* Au2Cu (I4/mmm): EAM (force field) volume 14.9 Å3/atom
* monoclinic InO4Ta: HSE calculated maximum gap around the Fermi energy 5.295 eV, calculated occupied-unoccupied gap 5.295 eV
* BaTlSb (P63mc), (11-20) surface, 9.7 Å film: HSE average nearest-neighbor distance 3.140 Å, film thickness t from the outermost nuclear positions 7.369 Å, minimum distance between any two atoms 2.981 Å
* (100)-oriented BaPd2SbSn surface (P4/nmm, tetragonal), film thickness 7.0 Å: GGA-PBEsol density of states within about 0.2 eV of the Fermi energy 0.692 states/eV per atom
* NiPtRu2 (P4mm, tetragonal): MACE-MPA-0 (machine-learned potential) volume 13.7 Å3/atom
* In2AlP2As (P3m1), neutral In vacancy (site 1 of 4), 48-atom cell: r²SCAN mean outward relaxation of the nearest neighbours around the defect -0.320 Å, largest displacement of a host atom 0.346 Å
* AuCa2Pd (P4/mmm, tetragonal), Cd substituting for Ca (CdCa), sublattice concentration 1/16: r²SCAN lattice constant a 3.557 Å, c lattice constant 7.019 Å, average bond length at the dopant site (14 nearest neighbors) 3.205 Å, change in average atomic volume -1.267 %
* CsIO6Pd (P312, trigonal): r2SCAN+D3(BJ)-ATM ΔHf -0.79 eV atom⁻¹
* Pb2Sn2S3Se (P4mm), (110) surface, 8.8 Å film: GGA-PBEsol IP 4.16 eV
* In3N7Sc2Y2 (C2/m, monoclinic), neutral Y vacancy (VY), 42-atom supercell, elemental reference states: MACE-MPA-0 (machine-learned potential) energy of formation 5.52 eV
* AgMo5 (P2/m, monoclinic): DFT-LDA (remark: doubtful: it includes the strain energy of another functional's geometry) ΔHf 0.22 eV atom⁻¹
* ordered NbMo0.5W2.5 (Immm, orthorhombic): HSE ΔHf -0.06 eV atom⁻¹